Calculated properties

am-InGaZnO4, In atom (bonded to 5 O; 3.46 Å from the defect) at interstitial H (charge -1; as a hydroxyl; nearest metals Zn at 2.6 Å, Zn at 2.7 Å, In at 2.7 Å, Ga at 3.1 Å and Ga at 3.3 Å) by HSE06 on r²SCAN geometries (remark: such values missed their lab check, which had only other elements; a learned potential made the glass; metals trap two of the electrons, and in HSE06 such forms are almost never as stable as charge +1; includes a lasting rearrangement of the glass) -> nuclear quadrupole interaction constant C_Q(¹¹⁵In) -269 MHz